Simulation summary

## gas-phase dissociative ionization e⁻ + Me2SO → CH3SO⁺ + CH3 + 2 e⁻, parent molecule: dimethyl sulfoxide
ωB97M-V//ωB97X-D3(BJ) results
remark: not checked against measurements
0 K thermochemical limit for the reaction: 11.19 eV